* Zr2In9 [P-3], neutral In vacancy (11-fold site), 33-atom cell, In-rich: PET-OMat-S (machine-learned potential) ΔEf 0.55 eV
* Mg2AlGa3S4Se4 [P1]: HSE (remark: doubtful) reciprocal of the direction-averaged inverse hole effective mass 1.036 m_0
* Mn2AlSi, (100) thin film, ~8 Å thick, indexed on the ordered crystal's axes, outermost Al replaced by In: r²SCAN electron work function 4.29 eV
* ordered WSe0.75Te1.25 [P3m1, no. 156], I at the Te position (I_Te) (site 3 of 5), sublattice concentration 1/15: SOGGA11 (remark: doubtful: it includes the strain energy of another functional's geometry) energy of substitution 1.77 eV
* Ca4Ag2Ga [R-3m], (10-11) surface, 13.1 Å film: r²SCAN N(E) within ~0.2 eV of EF 0.522 states/eV per atom
* SiAs2, neutral missing Si atom (v_Si) (site 2 of 2) in a sheet, calculated in a cell of 48 atoms: r2SCAN+rVV10 (remark: doubtful) theoretical largest energy gap near the Fermi level 0.645 eV
* Sc4RhPd2Ga [R-3m]: MACE-MPA-0 (machine-learned potential) V/N 18.1 Å³/atom
* Au2Zn2In [I4/mmm]: r²SCAN N(E) within ~0.2 eV of EF 0.318 states/eV per atom
* TiTaMn [I4mm, no. 107]: r2SCAN+rVV10 (remark: doubtful: it includes the strain energy of another functional's geometry) formation enthalpy -0.08 eV per atom
* Ag4CdHgSi2Se2Te6 [Cm, no. 8]: MACE-MPA-0+D3(BJ) (machine-learned potential) shear modulus (VRH average) 10.07 GPa, isotropic Young's modulus in the Voigt–Reuss–Hill (VRH) scheme 28.08 GPa, maximum phonon frequency at Γ (simulation cell) 356.7 cm-1, enthalpy of mixing ΔH_mix from the P1 end members Ag2CdSiSeTe3 and Ag2HgSiSeTe3 0.001 meV per atom, ν_VRH 0.394, vL (polycrystal) 3.085 km s⁻¹
* Sr5Si4, (010) thin film, t ≈ 7 Å, outermost Sr atoms replaced with La: HSE theoretical band-gap energy 0.00 eV
* Sn4SbP2 [R-3m, no. 166], (11-20) face, thickness t = 10.2 Å: PET-OMAD-S (machine-learned potential) specific surface energy 0.51 J m-2